HfBiTe, free-standing 2D crystal, two layers, turned 180°, Te over Hf / rev-vdW-DF2 / density of states within about 0.2 eV of the Fermi level 0.475 states/eV per atom / binding energy of the two layers 0.406 J/m²
ordered Zr₀.₅Ti₀.₅Te (space group P-6m2), 1 + 1 superlattice / WC / volume 21.9 Å³ per atom
Hf₂V₄AsP (space group Amm2), 1 + 1 superlattice / r²SCAN / volume 15.3 Å³ per atom
Ti2Ir2SiGe (space group Pmn21) / PBEsol / density of states within about 0.4 eV of the Fermi level 0.659 states/eV per atom
Ru2BiSb (space group Pmc21), 1 + 1 superlattice / r²SCAN / volume 19.5 Å³ per atom
AmI₃ (space group P6₃/m) / PBEsol / energy of formation -1.40 eV per atom
MoSi2-type Au2Al (space group I4/mmm) / PBEsol / bulk modulus 154 GPa
Sc₂C (space group P-3m1) / PET-OMAD-S (machine-learned potential) / energy of formation -0.47 eV per atom